Computed values

Formula, System, Functional, Remark, "Change in apparent activation energy relative to the clean surface, both measured from the gas phase [eV]"
reaction Ir(cod)(Cp)* → Ir(Cp)* + cod* on Ir(211) precovered with 5.5 H per nm², "1.82 nm² cell, cod: 1,5-cyclooctadiene", optB88-vdW//rev-vdW-DF2, "the same calculation in rev-vdW-DF2 missed its lab check on clean surfaces' barriers; the barrier may be far too high, as the path may not begin at the reactant's lowest pose; the clean surface was searched harder than the layer; DFT didn't follow the whole path; the clean surface's value is doubtful", -1.70
the reaction Ti(CH3)2Cp2* + H* → Ti(CH3)2(Cp)* + CpH* on Si-terminated C54-TiSi2(111) precovered with 13.2 H per nm², 1.82 nm² cell, RPBE//rev-vdW-DF2, "the layer has a lower arrangement that the search missed; the surface itself rearranges; the layer rearranges into a lower form than its reference; the search may have missed a lower arrangement of the layer; may include a further rebuilding of the surface; only an estimate, as no saddle converged; the clean surface's cell may differ in width; the clean surface's value is doubtful", -0.57
the reaction SiH2I2* → SiH2I* + I* on Co/Si-terminated CoSi(100) precovered with 3.2 Me-amd per nm², "1.56 nm² cell, Me-amd: N,N'-dimethylacetamidinate", rev-vdW-DF2, this method missed its lab check on clean surfaces' barriers; the layer has a lower arrangement that the search missed; the saddle has no imaginary mode on a rigid slab; the saddle is mainly another motion than the bond's breaking; it binds differently on the clean surface; the clean surface's cell may differ in width, 2.21
"surface reaction NiCl2(ads) → NiCl(ads) + Cl(ads) on NiSi(111) (Ni/Si termination, Ni precoverage 7.8 nm⁻²)", 1.16 nm² surface supercell, optB88-vdW//rev-vdW-DF2, "the same calculation in rev-vdW-DF2 missed its lab check on clean surfaces' barriers; the barrier may be too high, as the path starts above the reactants' lowest state; the saddle has no imaginary mode on a rigid slab; the clean surface's value is doubtful", -0.35
Ru(acac)2(CO)2* ⟶ Ru(CH3C(O)CHC(CH2)O)(acac)(CO)2* + H* over Ru(10-15) at a precoverage of 10.6 B nm⁻², "1.69 nm² cell, acac: acetylacetonate", rev-vdW-DF2, this method missed its lab check on clean surfaces' barriers; the search may have missed a lower arrangement of the layer; the clean surface was searched harder than the layer; it binds differently on the clean surface, 0.67
"MoOBr2* → MoOBr* + Br* on O-precovered, Si-terminated Mo3Si(110) (11.8 O/nm²)", 1.35 nm² surface supercell, r2SCAN+rVV10//rev-vdW-DF2, "the same calculation in rev-vdW-DF2 missed its lab check on clean surfaces' barriers; the layer has a lower arrangement that the search missed; the saddle has no imaginary mode on a rigid slab; the surface itself rearranges; the layer rearranges into a higher form than its reference, and a lower one may exist", 1.32
dissociation of adsorbed CCO into adsorbed C2 and O on O-precovered Mo(321) (18.9 O atoms per nm²), 1.11 nm² surface supercell, r2SCAN+rVV10//rev-vdW-DF2, "the same calculation in rev-vdW-DF2 missed its lab check on clean surfaces' barriers; the layer has a lower arrangement that the search missed; the barrier may be too high, as the path starts above the reactants' lowest state; the surface itself rearranges; counts from the reactant's rearranged layer; the top may be too high, as its layer is in a higher form than the reactant's; may include a further rebuilding of the surface", 6.51
reaction Si2Cl6* → 2 SiCl3* on Si-terminated CoSi2(111) precovered with 1.3 iPr-amd per nm², "1.49 nm² cell, iPr-amd: N,N'-diisopropylacetamidinate", r2SCAN+rVV10//rev-vdW-DF2, "the same calculation in rev-vdW-DF2 missed its lab check on clean surfaces' barriers; only an estimate, as no saddle converged; the clean surface's cell may differ in width; the clean surface's value is doubtful; it binds differently on the clean surface", 0.37
reaction Ru(tmm)(CO)3* → Ru(CO)3* + tmm* on Al-terminated RuAl(100) precovered with 16.1 H per nm², "1.61 nm² cell, tmm: trimethylenemethane", rev-vdW-DF2, this method missed its lab check on clean surfaces' barriers; DFT didn't follow the whole path; the clean surface's value is doubtful; it binds differently on the clean surface, -0.88
the reaction Cu(P(CH3)3)(acac)* → Cu(acac)* + P(CH3)3* on Al-terminated θ-CuAl2(001) precovered with 15.9 Al per nm², "1.83 nm² cell, acac: acetylacetonate", optB88-vdW//rev-vdW-DF2, the same calculation in rev-vdW-DF2 missed its lab check on clean surfaces' barriers; the clean surface was searched harder than the layer; it binds differently on the clean surface; the clean surface's value is doubtful, 0.79
"Si2H6* → SiH3SiH2* + H* on Br-precovered, Si-terminated NbSi2(10-12) (6.5 Br/nm²)", 1.53 nm² surface supercell, r2SCAN+rVV10//rev-vdW-DF2, the same calculation in rev-vdW-DF2 missed its lab check on clean surfaces' barriers; the saddle has no imaginary mode on a rigid slab; the surface itself rearranges; DFT didn't follow the whole path; it binds differently on the clean surface, 1.37
surface reaction RhCl(PF3)2_ads → Rh(PF3)2_ads + Cl_ads on Rh(211) with 5.6 × 10¹⁴ cm⁻² of preadsorbed Al, 1.78 nm² surface supercell, RPBE//rev-vdW-DF2, the clean surface's value is doubtful, 0.03